First-principles data

At the r²SCAN level, rhombohedral Sr6CaHf(BO3)6 (R-3) shows a frequency ω of the strongest infrared-active mode of 1162 cm-1, a highest infrared intensity among the vibrational modes of 7012 km/mol, a sum of IR intensities of 24871 km/mol and a max. polar LO freq. of 1379 cm-1.